Calculated properties

ordered Sc0.75In0.25N (P4/mmm), +1.5% [001] uniaxial strain; r2SCAN; lattice constant a: 3.202 Å; lattice constant c: 9.275 Å; density: 5.338 g/cm³; mean distance to the nearest neighbour: 2.256 Å; shortest distance from Sc to its first shell of neighbours: 2.243 Å; longest distance from Sc to its first shell of neighbours: 2.357 Å
ScInN2 (R3m), -0.5% biaxial strain in the (0001) plane; r2SCAN; strain normal to the (0001) plane: 0.374 %
LaAg2GaS4 (I-4); MACE-MPA-0 (machine-learned potential); elastic constant C44: 6.48 GPa; Poisson's ratio (Hill average): 0.433; longitudinal speed of sound in a polycrystal: 3.487 km/s; transverse speed of sound in a polycrystal: 1.202 km/s; elastic Debye temperature: 138.0 K
Ti3VC2Si2 (Pm); HSEsol+SOC; calculated band gap: 0.0 eV
Ag6As2O6SeS (R3); HISS+SOC; calculated band gap: 2.0 eV
NbRu2 (P63/mmc); HSE06; calculated band gap: 0.0 eV
Ca8SnGeP2 (I4/mmm); HSE06; longitudinal speed of sound in a polycrystal: 5.245 km/s; transverse speed of sound in a polycrystal: 3.058 km/s; elastic Debye temperature: 325.3 K
GaAl2P2Sb (I-4m2); rSCAN; volume: 23 Å³ per atom
MoW3Se8 (P-6m2); rVV10; lowest optical phonon at the zone centre (negative if imaginary): 90.61 cm⁻¹
SrLaPt2P2 (P-3m1); HSE06; bulk modulus: 104 GPa
ZrMoS2SeTe (P1); revTPSS (remark: doubtful: it includes the strain energy of another functional's geometry); energy of mixing from Mo2S2SeTe and Zr2S2SeTe in the Cm structure: 74.67 meV/atom
MgMnPt2 (Pmmm), 1.5 GPa; HSE12; magnetic moment: 0.0 μB per atom
TiSi2C3 (P3m1); r2SCAN; lattice constant a: 3.152 Å; lattice constant c: 15.67 Å; density: 3.450 g/cm³; mean distance to the nearest neighbour: 1.916 Å; shortest distance from Si to its first shell of neighbours: 1.859 Å; longest distance from Si to its first shell of neighbours: 1.920 Å
Ca2CuBi (Immm); r2SCAN; lattice constant a: 5.313 Å; lattice constant b: 5.316 Å; lattice constant c: 7.515 Å; density: 5.518 g/cm³; mean distance to the nearest neighbour: 3.253 Å; mean distance from Cu to its 8 nearest neighbours: 3.254 Å
Rb2Cd2F4BrCl (I4mm); r²SCAN+D4; mean electronic relative permittivity: 2.456; long-wavelength refractive index (mean over directions): 1.567; birefringence (extraordinary less ordinary index): 0.054
NbTiSi (I4/mmm), keeping the ZrTiSi lattice; HSE06; density of states within about 0.2 eV of the Fermi level: 0.496 states/eV per atom